- a-SiO2 with an OH site density of 4.1 sites/nm², (1-ethyl-1,4-cyclohexadiene)(ethylbenzene)ruthenium adsorbed on a full inhibitor layer of bis(dimethylamino)dimethylsilane (bound by SiMe2(NMe2)2 + H* → SiC4H12N* + C2H7N; 2.1 per nm²), cell footprint 1.45 nm²: r2SCAN+rVV10 (remark: one patch of a glass that a learned potential made; the slab has a lower form) shortest distance from the molecule's H to the surface's O 2.32 Å, height of the precursor's Ru above the undisturbed layer's top heavy atom 1.1 Å, net Bader charge of the adsorbed molecule 0.00 e